Calculated properties

ZrFeF$_7$ [Cmme, No. 67] was studied in r2SCAN+U+rVV10, where its volume equals 12 Å³/atom.

CoTe [P63/mmc] was studied in r2SCAN+rVV10, where its volume equals 18 Å³/atom.

Within DFT-r2SCAN, Mn3Ti5N5 [P4/mmm] is found to have a volume of 10 Å³/atom.

InZn$_3$N$_3$ [I4/mmm, No. 139] was studied in DFT-r2SCAN, where its volume equals 12 Å³/atom.

Within r2SCAN+rVV10, RuO$_3$ (ruthenium trioxide) [P2$_1$/c, No. 14] is found to have a volume of 11 Å³/atom.

Within DFT-HSE06, BaS$_3$O$_9$ [C2, No. 5] is found to have a volume of 20 Å³/atom.

Nb$_2$GaAgS$_5$ [P3m1, No. 156] was studied in r2SCAN+rVV10, where its volume equals 20 Å³/atom.

Within DFT-r2SCAN, Ti$_2$Ba$_2$Te$_5$ [P2$_1$2$_1$2$_1$, No. 19] is found to have a volume of 35 Å³/atom.